Computed values

When NbCo3NiAg in Cm (Cm chemical order, 33% hetero-pairs) is calculated with MACE-MPA-0 (machine-learned potential), the ΔE relative to the R3m configuration is -1.938 meV per atom.
We ran LAK on Pb2Zn2SeTe3 in P-4m2 and found that its hole effective mass mh* harmonically averaged over directions is 0.459 m_e.
We ran PBEsol+D3(BJ) on Cu2ZnGeS2Te2 in C2 and found that its formation energy is -0.2 eV per atom.
We ran GW (G0W0@r2SCAN) on Ag2CdGeSe3Te in Cm and found that its calculated Eg (direct) is 0.589 eV.
When Cu2In2O2SSe in P4mm is calculated with r2SCAN+D3(BJ), the V/N is 15 Å³ per atom.
We ran AM05 on Ag9NTe3 in Pm-3m (remark: doubtful: it includes the strain energy of another functional's geometry) and found that its formation energy is 0.3 eV per atom.
When Mn5Pt in Cmmm (+3.38% shear strain between [001] and [100]) is calculated with DFT (PBEsol), the electronic DOS in a window of about ±0.4 eV centered on the Fermi energy is 1.013 states/eV per atom, the strain energy is 9.373 meV per atom and the tangential stress is 7.593 GPa.
We ran HSE06 hybrid DFT on NbMo4Co in F-43m (remark: not the ground state) and found that its magnetic moment per atom is 0.5 μB/atom.